First-principles data

amorphous phase of In-Ga-Zn-O with 2:1:2 cation stoichiometry, O atom (bonded to 1 In, 1 Ga and 1 Zn; 2.65 Å from the defect) at an O vacancy holding one H (charge -1; as H on metal; the missing O was bonded to 1 In, 1 Ga and 1 Zn; nearest metals Ga at 1.8 Å, Zn at 1.9 Å, Zn at 2.5 Å, In at 2.7 Å and Ga at 3.6 Å) | r²SCAN (remark: such values missed their lab check; a learned potential made the glass; it may ionize in a larger cell; metals trap two of the electrons, and in HSE06 such forms are almost never as stable as charge +1) | ¹⁷O quadrupole coupling constant (C_Q) 5.39 MHz | quadrupole asymmetry parameter η 0.51